compound, system, functional, remark, result
alpha-cristobalite SiO2 (101) surface carrying 4.9 × 10¹⁴ single silanols/cm², "band of the torsion of OH bonded to Si (one mode per cell) at the reacting site after the step O-H* + Hf(NEt2)4 → O-Hf(NEt2)3* + HNEt2, cell area 1.6 nm²", rev-vdW-DF2, such values missed their lab check in r2SCAN+rVV10; the product may have lower forms, ω_harm 969 cm-1
(0001) surface of β-Si3N4 bearing 6.0 NH2 and 6.0 NH per square nanometer, "band of the N-H stretch of weakly hydrogen-bonded NH bonded to two Si (mixed with the antisymmetric N-H stretch of weakly hydrogen-bonded NH2 bonded to Hf and Si; one mode per cell) at the reacting site after the step N-H* + Hf(NMe2)4 → N-Hf(NMe2)3* + HNMe2, cell area 1.5 nm²", rev-vdW-DF2, such values missed their lab check in r2SCAN+rVV10; the product may have lower forms, ω_harm 3410 cm-1
otherwise hydrogen-covered silicon (110) face, "band of the Si-H stretch of SiH3 bonded to Si (the higher in wavenumber of 2 such; one mode per cell) at the reacting site after the step SiH3CH3(g) → SiH3* + CH3* (at two bonded surface atoms (bare Si and bare Si)), cell area 1.3 nm²", PBEsol, the product may have lower forms, ω_harm 2161 cm-1
pristine Al(111), "band of the umbrella of CH3 bonded to Si (2 modes per cell) at the reacting site after the step SiMe3* → SiMe2* + Me* (earlier: SiMe3(NMe2) dissociates at its bond to NMe2), cell area 1.1 nm²", r2SCAN+rVV10, such values missed their lab check in r2SCAN+rVV10; the product may have lower forms, "harmonic vibrational frequency (intensity-weighted average) 1240 cm-1; harmonic freq. (deuterated, H → D) 959 cm-1"
amorphous InGaZnO4 surface carrying 6.9 × 10¹⁴ OH/cm², "band of the Ga-O stretch of O bonded to two Ga and In (one mode per cell) at the reacting site before the step O-GaMe2* + H2O → O-GaMe(OH)* + CH4 (earlier: GaMe3 binds at O-H and loses Me as CH4), cell area 1.2 nm²", rev-vdW-DF2, "such values missed their lab check in r2SCAN+rVV10; one small patch, and a learned potential made the glass", ω_harm 540 cm-1
"hydroxylated monoclinic HfO2(-111), with 2.3 terminal OH and 2.3 bridging OH per nm²", "band of the O-H stretch of hydrogen-bonded OH bonded to two Hf (2 modes per cell) at the reacting site before the step O-H* + Si2Cl6 → O-Si(SiCl3)Cl2* + HCl (SiCl3 = trichlorosilyl), 1.3 nm² cell", PBEsol, such values missed their lab check in r2SCAN+rVV10, harmonic vibrational frequency (intensity-weighted average) 2684 cm-1